| Compound | Space group | Method | Result |
|---|---|---|---|
| Sc2OSe2 | No. 12 | r²SCAN | 1D u_rms(Sc) at 298 K 0.088 Å; 1D u_rms(O) at 298 K 0.093 Å; 1D u_rms(Se) at 298 K 0.088 Å |
| LiSr2NH2 | No. 62 | r²SCAN | 1D u_rms(Li) at 298 K 0.135 Å; 1D u_rms(Sr) at 298 K 0.103 Å; 1D u_rms(N) at 298 K 0.104 Å; 1D u_rms(H) at 298 K 0.188 Å |
| ZrSi64 | No. 215 | r²SCAN | 1D u_rms(Zr) at 298 K 0.063 Å; 1D u_rms(Si) at 298 K 0.078 Å |
| Mg3BiSb | No. 11 | r2SCAN+rVV10 | 1D u_rms(Mg) at 298 K 0.137 Å; 1D u_rms(Bi) at 298 K 0.136 Å; 1D u_rms(Sb) at 298 K 0.116 Å |